Task: estimate the PBEsol result for the (111) face of L12 Rh3Ta (8.9 Å slab).
Answer: density of states within about 0.2 eV of the Fermi energy 1.003 states/eV per atom

Task: estimate the PBEsol result for the (100) surface of AgCuAl in I4mm (7.8 Å film).
Answer: density of states within about 0.2 eV of the Fermi energy 0.306 states/eV per atom

Task: estimate the PBEsol result for the (100) surface of Ca2Pt2Ge in Fdd2 (7.3 Å film).
Answer: density of states within about 0.2 eV of the Fermi energy 0.617 states/eV per atom

Task: estimate the HSE06 result for the (100) face of Co2NiPt in #139 (7.2 Å slab).
Answer: density of states within about 0.2 eV of the Fermi energy 0.268 states/eV per atom, spin polarization near EF -24.80 % and largest single-site spin moment (m_max) 2.306 μ_B

Q: What does PBEsol give for MoIr5Al4 in P4/mmm?
A: The density of states within about 0.2 eV of the Fermi energy is 0.322 states/eV per atom.

Q: What does r²SCAN-L give for As2FeNb6 in #189?
A: The density of states within about 0.2 eV of the Fermi energy is 0.741 states/eV per atom.

Q: What does r2SCAN give for the (001) face of In2ScZn in #63 (7.4 Å slab) (remark: doubtful)?
A: The density of states within about 0.2 eV of the Fermi energy is 0.622 states/eV per atom.

Q: What does r2SCAN give for CuRh3 in #187?
A: The density of states within about 0.2 eV of the Fermi energy is 1.418 states/eV per atom and the average vF is 3.263 10⁵ m/s.

Q: What does HSE06 give for the (110) face of NbPt2 in #139 (4.8 Å slab)?
A: The density of states within about 0.2 eV of the Fermi energy is 0.541 states/eV per atom.

Q: What does MGGAC give for a (110) film of MgMnRhPt (about 9 Å thick, with Cd for the outermost Mg)?
A: The density of states within about 0.2 eV of the Fermi energy is 0.430 states/eV per atom, the spin polarization near EF is -14.84 % and the largest single-site spin moment (m_max) is 4.187 μ_B.

Q: What does r²SCAN+rVV10 give for the (110) face of AgCu9 in #47 (8.3 Å slab) (remark: doubtful)?
A: The density of states within about 0.2 eV of the Fermi energy is 0.363 states/eV per atom.

Task: estimate the PBEsol result for CuNi in #166.
Answer: density of states within about 0.2 eV of the Fermi energy 1.107 states/eV per atom, average vF 2.695 10⁵ m/s, spin polarization near EF -59.23 % and largest single-site spin moment (m_max) 0.415 μ_B